With r²SCAN+rVV10 on rescaled PBEsol geometries, we obtain for the W solute atom at the (111) surface of cubic Cu [Fm3̄m, cubic] (W dopant occupying a surface Cu lattice site in the middle of the terrace, one dopant per 7.6 Å step length, non-reconstructed (332) vicinal slab, 11.7 Å terraces, close-packed B-step with a triangular microfacet) a μ(W) of 0.5 Bohr magnetons.